Aurivillius-phase SrBi2Ta2O9 (space group Cmc21) by r2SCAN -> calculated band gap 3.0 eV [expt.: band gap 3.94 eV (photoconductivity)]
orthorhombic ScMgBaF7 (space group Amm2) by r²SCAN, of the electrons alone, at long wavelengths -> RI 1.522, birefringence 0.038
tetragonal CuHfGe2 (space group P4/nmm) by r2SCAN -> volume per atom 16 Å^3/atom
MgCl2 (space group R-3m) by PBE -> ΔEf -1.9 eV per atom [expt.: MgCl2 (chlormagnesite, R-3m): formation enthalpy -641.3 kJ/mol, or -2.216 eV/atom (298.15 K)]
BaSnN2 (space group R-3m) by r2SCAN -> electron effective mass m* 0.48 m₀
orthorhombic bismuth orthoniobate by HSE06 -> ΔEf -2.1 eV per atom
tetragonal SnBaLi2S4 (space group I-42m) by r2SCAN -> electron effective mass for density of states calculations 0.61 m₀, smallest principal value of the conduction-band effective mass tensor 0.57 m₀, m*e along the heaviest axis 0.67 m₀, vertical energy gap from the conduction band edge to the next band up 1.69 eV, DOS effective mass md* for holes 1.08 m₀, mh* along the lightest direction 0.92 m₀
tetragonal dithallium selenide (Tl2Se) (space group I422) by r²SCAN+rVV10 -> net magnetization 0.0 μB/atom
trigonal Sn2SrSe3 (space group P-3m1) by r²SCAN+rVV10, averaged at 300 K -> mean hole effective mass mh* 0.24 m₀
SrAu2Al2 (space group I4/mmm) by r2SCAN -> calculated band gap 0.0 eV
orthorhombic HgAgSr (space group Imm2) by PET-OMAD, Reuss's bound at 300 K (on a structure that the potential relaxed and DFT didn't) -> KR (300 K, MLIP) 35 GPa
tetragonal CoZr2H5 (space group P4/ncc) by r2SCAN -> volumetric mass density 6.10 g/cc, signed distance to the hull of all other phases (positive above) 43 meV/atom, cohesion energy 3.94 eV per atom, N(EF) 0.21 per eV per atom
orthorhombic Zr2I3Br (space group Pmn21) by r²SCAN+rVV10 -> volumetric mass density 5.78 g/cc, signed distance to the hull of all other phases (positive above) 13 meV/atom, cohesion energy 4.12 eV per atom
tetragonal TlCa2Ba2Sb (space group P4mm) by r2SCAN -> volumetric mass density 4.85 g/cc, signed distance to the hull of all other phases (positive above) 1 meV/atom, cohesion energy 2.93 eV per atom, N(EF) 0.19 per eV per atom
monoclinic AlLuF6 (space group P21/m) by r2SCAN -> volume per atom 11 Å^3/atom
cubic BiTh (space group Fm-3m) by linear response in PBEsol, with spin-orbit coupling -> electron-phonon coupling strength (SOC included) 0.42